First-principles data

Crystal; System; Method; Remark; Quadrupole coupling C_Q of ¹⁷O [MHz]
reduced-density amorphous InGaZnO4 (ρ = 5.24 g cm⁻³); O atom (bonded to 2 In, 1 Ga and 1 Zn at 2.05 to 2.18 Å), defect-free, quenched sample 6; HSE06 on r2SCAN geometries; "such values missed their lab check; a learned potential made the glass"; -2.07